r2SCAN+rVV10 shifted to the HSE06 gap predicts that C$_{12}$H$_{18}$O$_{4}$ (Cc) has a refractive index at long wavelengths of 1.64, an electronic permittivity of 2.70, a refractive index at 589 nm of 1.67, a birefringence at long wavelengths of 0.099, a birefringence at 589 nm of 0.120 and a Abbe number of 35.